Q: What does r2SCAN with HSE06 band edges give for Ge_In in In2GeS4 (Pnma) (4c position, (x, y, z) = (0.12, 0.25, 0.64)) (remark: further charges may be stable)?
A: The transition level (1-/1+) above Ev is 0.80 eV and the transition level (1-/1+) below Ec is 0.50 eV.